Calculated properties

compound; space group; case; theory; remark; result; experiment
Cd2OS; I-42d, tetragonal; (110) facet, film thickness 3.9 Å; LDA; -; IP 5.98 eV; -
Cd5ZnS2Se4; P31m; (10-10) surface, 12.6 Å film; r²SCAN; -; calculated energy gap 1.88 eV; -
ordered Sc0.2In0.6Ga0.2N; R3m, rhombohedral; (11-20) facet, film thickness 3.4 Å; r²SCAN; -; E_vac − E_CBM 3.36 eV; -
MgLa3In12; P4/mmm; neutral In vacancy (site 4 of 5), 32-atom cell; r²SCAN; -; "average outward relaxation of the first-neighbor shell around the defect -0.049 Å; maximum host-atom displacement 0.218 Å"; -
HfSn4SSe9; -; 2D form; HSE06; doubtful; E_vac − E_CBM 5.39 eV; -
Cd2Zn6Se5STe2; Cm; -; r²SCAN; -; "orientationally averaged effective hole mass (harmonic average) 0.286 m_e; formation energy referenced to the Imm2 phases of CdZn3Se3Te and CdZn3S3Te 1.565 meV atom⁻¹"; -
silver gold mercury sulfide AgAu3Hg4S4; P-1, triclinic; -; PBEsol; -; CBM effective mass 0.21 m_e; -
GaAl2N3; -; (010) film, about 14 Å thick ({110} on the underlying cubic axes), with In for the outermost Al; HSE06; -; calculated energy gap 2.57 eV; -
AlPSe3; C2/m; -; HSE06+D3(BJ); -; "calculated width of the largest electronic gap close to EF 1.399 eV; calculated energy gap between occupied and unoccupied states 1.399 eV"; -
ZnHg2In3P3S3; Cm; -; HSE06; -; calculated energy gap 1.20 eV; -
Sc4CP2; Pbam, orthorhombic; (010) facet, film thickness 10.3 Å; r2SCAN+D3(BJ); -; calculated energy gap 0.00 eV; -
HfSHBr; R3m, rhombohedral; 2D form, 2 monolayers; LDA; -; orientationally averaged effective hole mass (harmonic average) 0.589 m_e; -
Hf3ZrRu4; Pmmm; -; HSE06; -; DOS within ~0.4 eV of EF 0.160 states/eV per atom; -
molybdenum mononitride; P3m1, trigonal; point defect La_Mo, site fraction 1/18; r2SCAN+SOC; -; ΔE_sub 0.77 eV; -
Pb4SnS5; C2/m; neutral Cu interstitial, 30-atom cell, from the pure elements; LDA; doubtful: it includes the strain energy of another functional's geometry; ΔEf 1.06 eV; -
Ga2AlB2As5; Cm, monoclinic; (010) facet, film thickness 5.6 Å; HSE06; -; IP 5.59 eV; -
Sn2GeSi; P-6m2; -; r2SCAN+rVV10; -; DOS within ~0.4 eV of EF 0.047 states/eV per atom; -
intermetallic VAl12; Im-3, cubic; -; HSE06; -; DOS within ~0.4 eV of EF 0.406 states/eV per atom; -
hexagonal BaFeO3; -; point defect K_Ba (site 2 of 2), site fraction 1/6; HSE06; -; "DOS within ~0.4 eV of EF 0.103 states/eV per atom; degree of spin polarisation around EF 86.97 %; total magnetic moment per cell 23 Bohr magnetons; highest spin moment of any atom 4.068 Bohr magnetons"; -
Ti3Nb2Ru5; P4/mmm; (110) surface, 6.5 Å film; LDA; doubtful; DOS within ~0.2 eV of EF 0.764 states/eV per atom; -
potassium hexabromoosmate; C2/m, monoclinic; (001) facet, film thickness 11.9 Å; PET-OMat-S (machine-learned potential); -; γ_surf 0.04 J/m2; -
intermetallic TiCrAl6; P4/mmm, tetragonal; -; TM; -; calculated energy gap 0.00 eV; -
potassium tin hydride KSnH; P2_1/m, monoclinic; (010) facet, film thickness 9.2 Å; sX-LDA; -; calculated smallest direct gap 0.480 eV; -
ruthenium monoboride; P-6m2, hexagonal; point defect N_B, dopant: N, 12.5%; r²SCAN; -; "lattice parameter a 2.882 Å; cell parameter along the c axis 2.798 Å; average nearest-neighbor distance at the 6-coordinate dopant site 2.153 Å; per-atom volume change ΔV/V0 -0.204 %"; -
zirconium titanium gallium carbide Zr2TiGaC; Cmcm, orthorhombic; -; r²SCAN; -; "DOS within ~0.4 eV of EF 0.699 states/eV per atom; formation energy referenced to the Cmcm phases of Ti3GaC and Zr3GaC 46.94 meV atom⁻¹"; -
ordered In0.125Ga0.875N; Pm, monoclinic; -; vdW-DF; -; "calculated width of the largest electronic gap close to EF 1.525 eV; calculated energy gap between occupied and unoccupied states 1.525 eV"; -
scandium(III) selenide; R-3m, rhombohedral; point defect Br_Se (6-fold site), site fraction 1/21; HLE17; -; "calculated width of the largest electronic gap close to EF 1.688 eV; calculated energy gap between occupied and unoccupied states 0.000 eV"; undoped Sc2Se3 (Fddd): band gap = 2.13 eV
lithium palladium antimonide Li2PdSb; F-43m, cubic; point defect V_Li⁰ (next to 4 Li and 4 Pd), vs. pure elements, 32 atoms/cell; HSE06; doubtful: it includes the strain energy of another functional's geometry; ΔEf 1.64 eV; -
intermetallic NiAl5; P-3m1, trigonal; (11-20) facet, film thickness 5.6 Å; r²SCAN; -; calculated energy gap 0.00 eV; -
Ba6SeS4; C2/m, monoclinic; -; r²SCAN; -; cell volume per atom 37.0 Å3/atom; -
Rh3Ga; I4/mmm; (100) surface, 3.8 Å film; PBEsol; -; calculated energy gap 0.00 eV; -
strontium zinc silicide SrZnSi; P6_3/mmc, hexagonal; point defect C_i⁰, vs. pure elements, 24 atoms/cell; r²SCAN; -; ΔEf 2.46 eV; -